Computed values

Compound & Case & Theory & Remark & Infrared intensity (per cell, field normal to the surface) [km/mol] \\
\hline
Si(100)-(2×1), with one NH2 and one H on each dimer, and every NH2 on the same side of the row & band of the Si-H stretch of SiH bonded to three Si (2 modes per cell) at the reacting site before the step N-H* + MoO2Cl2 → N-MoO2Cl* + HCl, 1.2 nm² cell & rev-vdW-DF2 & not checked against measurements & 43 \\
a-SiO₂ (4.1 OH/nm²) & band of the antisymmetric Si-Cl stretch of Cl bonded to Si (one mode per cell) at the reacting site after the step O-H* + SiHCl3 → O-SiHCl2* + HCl, A_cell = 1.5 nm² & r²SCAN+rVV10 & not checked against measurements; one small patch, and a learned potential made the glass; the product may have lower forms & 33 \\
hydroxylated (101̄0) surface of wurtzite ZnO (3.0 terminal OH/nm², 3.0 bridging OH/nm², 3.0 H₂O/nm²) & band of the torsion of OH2 bonded to Zn (mixed with the bend of OH bonded to Zn; 4 modes per cell), A_cell = 1.3 nm² & r²SCAN+rVV10 & not checked against measurements & 20 \\
hydroxylated α-Al2O3(0001), with 15.3 bridging OH per nm² & band of the O-H stretch of OH bonded to two Al (the lower in wavenumber of 2 such; one mode per cell) at the reacting site before the step O-H* + SiCl4 → O-SiCl3* + HCl, 1.4 nm² cell & rev-vdW-DF2 & not checked against measurements & 6.2 \\